First-principles data

optB88-vdW//r2SCAN+rVV10 run on clean Mo(110), reaction Mo(CO)6 → Mo(CO)5* + CO* at a full inhibitor layer of (dimethylamino)dimethyl(octyl)silane (bound by SiMe2(nOct)(NMe2) → SiC12H28N* + ½ H2; 2.6 per nm²), 1.54 nm² cell (remark: not checked against measurements; other bonds change too; the inhibitors move aside, over an unknown barrier; the top may be a constrained point on the way into the layer) finished: ETS − E(separated reactants) = 2.99 eV, ΔE‡ shift of the TS level by the inhibitor (inhibited − uninhibited, best site on each) = 7.30 eV
transition-state theory on r2SCAN+rVV10 run on clean Ru(0001), bis(2,4-dimethylpentadienyl)ruthenium adsorbed on a full inhibitor layer of (dimethylamino)trimethylsilane (bound by SiMe3(NMe2) → SiC5H14N* + ½ H2; 1.9 per nm²), 1.57 nm² cell, gas at 10 Pa (remark: not checked against measurements; with estimated vibrations) finished: log10 of the equilibrium fractional coverage of the molecular (non-dissociated) precursor state at 250 °C, ignoring its reactions = -9.1
HSE06-D3(BJ)//r2SCAN+rVV10 run on hydroxylated α-cristobalite SiO2(101) (4.9 single silanols/nm²), reaction Mo(CO)6 → Mo(CO)5* + CO, 1.63 nm² cell (remark: r2SCAN+rVV10 missed its lab check on barriers) finished: energy barrier with respect to the adsorbed state = 1.34 eV, ETS − E(separated reactants) = 0.73 eV
transition-state theory on optB88-vdW//r2SCAN+rVV10 run on amorphous HfO2 with 6.7 OH/nm², reaction Hf(NEtMe)4 → HfC12H32N4(H)* (in which the surface's O-H bond parts, with what it took from the surface in brackets; Hf(NEtMe)4 = tetrakis(ethylmethylamido)hafnium) at a full inhibitor layer of trimethoxy(propyl)silane (bound by Si(nPr)(OMe)3 + H* → SiC5H13O2* + CH4O; 2.5 per nm²), less one molecule per cell,, 1.19 nm² cell, gas at 10 Pa (remark: not checked against measurements; one patch of a glass that a learned potential made; with estimated vibrations) finished: log10(k_rev/s⁻¹) at 250 °C = 11.4
transition-state theory on r2SCAN+rVV10 run on Cu2O(100) terminated by 5.6 bridging OH per nm² (native Cu oxide model) with the chemisorbed product of MoOF4 at O-H*, namely O-MoOF3*, after HF is eliminated, H2 adsorbed, 1.43 nm² cell, gas at 10 Pa (remark: not checked against measurements; the precursor's own reaction is doubtful) finished: log10 of the equilibrium fractional coverage of the molecular (non-dissociated) precursor state at 250 °C, ignoring its reactions = -7.4
transition-state theory on r2SCAN+rVV10 run on clean W(110), reaction HfCp(NMe2)3 → C11H22HfN3* + H* (by C-H scission; HfCp(NMe2)3 = (cyclopentadienyl)tris(dimethylamido)hafnium) at a full inhibitor layer of butyltrihydroxysilane (bound by Si(nBu)(OH)3 → SiC4H11O3* + ½ H2; 5.4 per nm²), less one molecule per cell,, 1.48 nm² cell, gas at 10 Pa (remark: not checked against measurements; from a constrained structure, not a true saddle; the final products' energy is unknown; the reference layer relaxed to a lower form; with estimated vibrations) finished: log10 of net reaction events per site per second at 150 °C, disregarding competing reactions = -66.9, log10 of net reaction events per site per second at 250 °C, disregarding competing reactions = -55.5, log10 of net reaction events per site per second at 350 °C, disregarding competing reactions = -47.7
rev-vdW-DF2//r2SCAN+rVV10 run on bare Cu(110), reaction [C4H9S]* + HfCl4 → Cl* + [C4H9S]HfCl3 at a full inhibitor layer of butanethiol (bound by BuSH → C4H9S* + ½ H2; 5.6 per nm²), 1.08 nm² cell (remark: not checked against measurements) finished: reaction energy to the fully separated products, referenced to the separated reactants = 0.93 eV
HSE06-D3(BJ)//r2SCAN+rVV10 run on non-crystalline Al2O3 with an areal fluorine density of 7.2 atoms nm⁻², reaction HfCl4 → HfCl3* + Cl* at a full inhibitor layer of (dimethylamino)trimethylsilane (bound by SiMe3(NMe2) → SiMe3(NMe2)*; 0.9 per nm²), 1.11 nm² cell (remark: not checked against measurements; from a constrained structure, not a true saddle; one patch of a glass that a learned potential made; the slab has a lower form) finished: ETS − E(separated reactants) = -0.86 eV, energy barrier with respect to the adsorbed state = 0.64 eV, ΔE‡ shift of the TS level by the inhibitor (inhibited − uninhibited, best site on each) = 0.58 eV
r2SCAN+rVV10 run on clean Rh(111), full inhibitor layer of (dimethylamino)trimethylsilane (bound by SiMe3(NMe2) → SiC5H14N* + ½ H2), 0.99 nm² cell, 2.0 molecules per nm² finished: work function = 3.41 eV
transition-state theory on rev-vdW-DF2//r2SCAN+rVV10 run on clean (111) face of CoSi2 exposing a Si-Co-Si triple layer, MoO2Cl2 adsorbed on a full inhibitor layer of aniline (bound by aniline → C6H6N* + H*; 3.6 per nm²), less one molecule per cell,, 1.10 nm² cell (remark: not checked against measurements; with estimated vibrations) finished: Arrhenius activation energy for molecular desorption (400 °C) = 2.21 eV, decadic logarithm of the molecular desorption rate constant in s⁻¹ at 250 °C = -2.1, decadic logarithm of the molecular desorption rate constant in s⁻¹ at 400 °C = 2.7, decadic logarithm of the molecular desorption rate constant in s⁻¹ at 550 °C = 5.7
optB88-vdW//r2SCAN+rVV10 run on a-MoO3 with 4.1 OH/nm² (Mo native oxide model), reaction Ru(EtCp)2 → C14H17Ru* + H* (by C-H scission; Ru(EtCp)2 = bis(ethylcyclopentadienyl)ruthenium) at a full inhibitor layer of pyridine (bound by pyridine → C5H4N* + H*; 2.0 per nm²), 1.46 nm² cell (remark: not checked against measurements; a structure isn't fully relaxed; its electronic state is in doubt; one patch of a glass that a learned potential made) finished: reaction energy with the products still adsorbed, referenced to the separated reactants = 1.17 eV
HSE06-D3(BJ)//r2SCAN+rVV10 run on β-Si3N4(0001) with 6.0 OH and 6.0 NH per nm², carrying the product of O-H* + Mo(NtBu)2(NMe2)2 → O-Mo(NtBu)2(NMe2)* + HNMe2, reaction Mo(NtBu)2(NMe2)* + H2 → MoH(NtBu)2* + HNMe2, 1.50 nm² cell (remark: not checked against measurements; the precursor's own reaction is doubtful; the reference surface relaxed to a lower form; the slab has a lower form) finished: ETS − E(separated reactants) = 1.36 eV, reaction energy with the products still adsorbed, referenced to the separated reactants = -0.21 eV, reaction energy to the fully separated products, referenced to the separated reactants = 0.79 eV, product desorption energy = 1.00 eV
rev-vdW-DF2//r2SCAN+rVV10 run on TiN(111) covered by a full O layer sitting where the next N layer would be, one-third H-terminated, with the O-MoOCl3* formed by O-H* + MoOCl4 → O-MoOCl3* + HCl, H2 adsorbed, 0.93 nm² cell (remark: not checked against measurements; the precursor's own reaction is doubtful) finished: adsorption energy for molecular (undissociated) adsorption, negative if favorable = -0.08 eV
r2SCAN+rVV10 run on Si(100)-(2×1) with one Si–NH2 and one Si–H per dimer and all Si–NH2 sites along the same edge of the row, MoO2Cl2 adsorbed on a full inhibitor layer of butanethiol (bound by BuSH + NH2* → C4H9S* + NH3; 3.4 per nm²), less one molecule per cell,, 1.18 nm² cell (remark: not checked against measurements) finished: adsorption energy for molecular (undissociated) adsorption, negative if favorable = -1.17 eV
transition-state theory on optB88-vdW//r2SCAN+rVV10 (no better than guessing on published processes) run on Mo(110) with a half monolayer of threefold-hollow O in a (2×1) cell, compared with amorphous SiO2 at 4.1 OH nm⁻², initial uptake of tetrakis(ethylmethylamido)hafnium with no inhibitor, precursor at 10 Pa (remark: r2SCAN+rVV10 missed its lab check on sticking probabilities; first steps on ideal surfaces, not a film's selectivity; one patch of a glass that a learned potential made; the slab has a lower form; this approach missed its lab check on selectivity; uptake on O-covered Mo may be too high; uptake on SiO2 may be too high) finished: log10(rate on O-covered Mo / rate on SiO2) at 150 °C = 0.0, log10(rate on O-covered Mo / rate on SiO2) at 250 °C = 0.0, log10(rate on O-covered Mo / rate on SiO2) at 350 °C = 0.0
HSE06-D3(BJ)//r2SCAN+rVV10 run on hydroxylated rutile SnO2(110) (4.7 terminal and 4.7 bridging OH per nm²), reaction O-H* + Ru(tmm)(CO)3 → O-Ru(CO)3(tmm·H)* (Ru(tmm)(CO)3 = tricarbonyl(trimethylenemethane)ruthenium), 1.29 nm² cell (remark: r2SCAN+rVV10 missed its lab check on barriers; a lower path may exist; other bonds change too; sensitive to the slab's thickness) finished: energy barrier with respect to the adsorbed state = 1.25 eV, ETS − E(separated reactants) = 0.65 eV
optB88-vdW//r2SCAN+rVV10 run on hydroxylated hexagonal La2O3(0001), with 10.0 OH per nm², reaction O-H* + HfCl4 → O-HfCl3* + HCl at a full inhibitor layer of aniline (bound by aniline + OH* → C6H6N* + H2O; 3.3 per nm²), less one molecule per cell,, 1.20 nm² cell (remark: not checked against measurements; the slab has a lower form; the surface has many forms, and lower ones may exist) finished: reaction energy to the fully separated products, referenced to the separated reactants = -1.48 eV
transition-state theory on HSE06-D3(BJ)//r2SCAN+rVV10 run on Ge(100)-(2×1), with one H on each dimer atom, reaction AsH3 → AsH2* + H*, 1.28 nm² cell, gas at 10 Pa (remark: r2SCAN+rVV10 missed its lab check on sticking probabilities; the product can fall back, so it assumes a further step that takes 1 s; with estimated vibrations) finished: log10 of net reaction events per site per second at 150 °C, disregarding competing reactions = -18.4, log10 of net reaction events per site per second at 250 °C, disregarding competing reactions = -15.0, log10 of net reaction events per site per second at 350 °C, disregarding competing reactions = -14.4, log10 of net reaction events per site per second at 450 °C, disregarding competing reactions = -14.1
transition-state theory on optB88-vdW//r2SCAN+rVV10 run on wurtzite CoO(0001) with 5.7 bridging OH per nm² (a model of cobalt's native oxide), carrying the product of Ru(dmbd)(CO)3 → Ru(dmbd)(CO)2* + CO, reaction Ru(dmbd)(CO)2* + H2 → RuH(CO)2(dmbd·H)*, 1.40 nm² cell, gas at 10 Pa (remark: not checked against measurements; this method nearly closes the oxide's gap) finished: log10 of the first-order rate constant for reaction of the adsorbed species, in s⁻¹, at 250 °C = -4.0
transition-state theory on HSE06-D3(BJ)//r2SCAN+rVV10 run on model native oxide of W: a-WO3, 4.1 OH nm⁻², reaction MoCl5 → MoCl4* + Cl* at a full inhibitor layer of butylphosphonic acid (bound by BuPO3H2 + OH* → PC4H10O3* + H2O; 1.4 per nm²), 1.46 nm² cell, gas at 10 Pa (remark: not checked against measurements; from a constrained structure, not a true saddle; one patch of a glass that a learned potential made; the top may be a constrained point on the way into the layer; with estimated vibrations) finished: log10 of the first-order rate constant for reaction of the adsorbed species, in s⁻¹, at 400 °C = 7.0
RPBE//r2SCAN+rVV10 run on bare cubic TaN(100), distorted, reaction Ru(EtCp)(dmpd) → Ru(EtCp)* + dmpd* (Ru(EtCp)(dmpd) = (2,4-dimethylpentadienyl)(ethylcyclopentadienyl)ruthenium), 1.54 nm² cell (remark: r2SCAN+rVV10 missed its lab check on barriers; a higher saddle may lie on the way; a structure isn't fully relaxed; an unconfirmed saddle; its electronic state is in doubt; the ideal slab's distortion is peculiar to this cell) finished: ETS − E(separated reactants) = 1.08 eV
transition-state theory on HSE06-D3(BJ)//r2SCAN+rVV10 run on amorphous TiO2 with 4.1 OH/nm², reaction Mo(C6H6)2 → Mo(C6H6)* + C6H6, 1.46 nm² cell, gas at 10 Pa (remark: r2SCAN+rVV10 missed its lab check on sticking probabilities; a lower path may exist; a spin crossing wasn't calculated; its electronic state is in doubt; one patch of a glass that a learned potential made; the saddle covers only part of the step; the saddle may be that of another motion) finished: log10(k_rev/s⁻¹) at 250 °C = 9.0
transition-state theory on r2SCAN+rVV10 (no better than guessing on published processes) run on bare TiN(100) versus amorphous Si3N4 with 4.3 NH2 and 4.3 NH per nm², initial uptake of dicarbonyl(cyclopentadienyl)(ethyl)ruthenium with no inhibitor, precursor at 10 Pa (remark: this method missed its lab check on sticking probabilities; first steps on ideal surfaces, not a film's selectivity; one patch of a glass that a learned potential made; the limits are for a further step that takes 1 s or no time; the slab has a lower form; this approach missed its lab check on selectivity; uptake on TiN(100) may be too high) finished: lower bound on log10 of the TiN(100):Si3N4 uptake-rate ratio at 250 °C = 10.4, lower bound on log10 of the TiN(100):Si3N4 uptake-rate ratio at 350 °C = 8.4, upper bound of the log10 uptake-rate ratio of TiN(100) to Si3N4 at 250 °C = 11.8, upper bound of the log10 uptake-rate ratio of TiN(100) to Si3N4 at 350 °C = 12.1